TaMoN in P4/nmm / PBE / ΔE_f -0.76 eV atom⁻¹
Sn₂GeSeTe₂ in P-3m1, (0001) in-plane biaxial strain of -1.6% / PBE / cell volume per atom 29.1 Å^3/atom
Co₃O₂F₄ in Pmn2₁ / PBE (remark: not the ground state) / net magnetization 0.77 μB/atom
Mo₃Ag in P2/m / EAM (force field) / bulk modulus B_0 186 GPa
SrY₂Ta₂O₉ in I4/mmm, under 4 GPa pressure / HSE06 / calculated energy band gap 3.56 eV
zinc-blende AlP in F-43m, -3% strain applied along the [110] axis / LDA / wavenumber of the lowest-lying optical phonon at the Brillouin zone centre (negative if imaginary) 447.3 cm^-1
wurtzite BP in P6₃mc, +3% uniaxial deformation along [11-20], cell otherwise fixed / MACE-MPA-0 (machine-learned potential) / wavenumber of the lowest-lying optical phonon at the Brillouin zone centre (negative if imaginary) 192.6 cm^-1
AlGaO₃ in R3c, under biaxial strain of +2% in the (11-20) plane, other dimensions fixed / PBEsol / strain energy 10.93 meV atom⁻¹ / mean biaxial stress (tension positive) 9.658 GPa
TaHfC₂ in P4/mmm, constrained to the TaNbC₂ lattice / r2SCAN / density of states N(E) averaged over approximately E_F ± 0.2 eV 0.239 states/eV per atom / average v_F 8.843 10⁵ m/s
Cs₂AgCrCl₆ in P-3m1 / PET-OMat-S (machine-learned potential) (remark: without LO-TO splitting) / highest optical phonon frequency at Γ 292 cm^-1
NbP in P-6m2 / PET-MAD-S 1.6 (machine-learned potential) / Hill shear modulus 112.7 GPa / modulus of elasticity (Hill average) 276.7 GPa / single-crystal elastic constant C11 262.8 GPa / single-crystal elastic constant C12 96.05 GPa / single-crystal elastic constant C13 119.6 GPa / single-crystal elastic constant C33 345.3 GPa
Pb₂SSe in R-3m / PBEsol / cell volume per atom 27.0 Å^3/atom